Computed values

Q: What does r2SCAN+rVV10 give for the band of the bend of CH bonded to two C and Ru (mixed with the C-C stretch of CH bonded to two C and Ru; the 3rd highest in wavenumber of 6 such; 2 modes per cell) at the reacting site after the step O-H* + RuCp2 → O-Ru(C5H5)* + CpH on hydroxyl-terminated monoclinic HfO$_{2}$(-111) with 2.3 terminal and 2.3 bridged OH per nm² (1.3 nm² per periodic cell) (remark: such values missed their lab check in r2SCAN+rVV10; the product may have lower forms)?
A: The intensity-weighted band centre (harmonic) is 1065 cm-1 and the ω$_{harm}$ (D in place of H) is 783 cm-1.

Task: estimate the r2SCAN+rVV10//rev-vdW-DF2 result for atomic N coadsorbed with acetylacetonate on Mo(110) (acac preadsorbed at 2.3 per nm²) (1.75 nm² cell, acac: acetylacetonate) (remark: the same calculation in rev-vdW-DF2 missed its lab check on clean surfaces; the layer has a lower arrangement that the search missed).
Answer: energy of formation from NH$_{3}$(g) and H$_{2}$(g) -0.98 eV